Simulation summary

Task: estimate the r2SCAN result for Cu2ZnAl2 [P2/c].
Answer: a-axis lattice constant 4.075 Å, lattice constant b 8.634 Å and unit-cell parameter c 5.769 Å

Q: What does PBEsol+SOC give for a hexagonal vanadium(II) sulfide(11-20) slab [P-6m2] (film 6.2 angstroms in thickness)?
A: The calculated electronic band gap is 0.00 eV.

Task: estimate the r2SCAN+SOC result for Ti substituting for Y in YZrN2 [P4/mmm] (1 in 8).
Answer: DOS within ~0.4 eV of EF 0.256 states/eV per atom

Task: estimate the r2SCAN+rVV10 result for a rhombohedral Sn2AsTe(11-20) slab [R3m] (film 6.1 angstroms in thickness).
Answer: DOS within ~0.2 eV of EF 0.347 states/eV per atom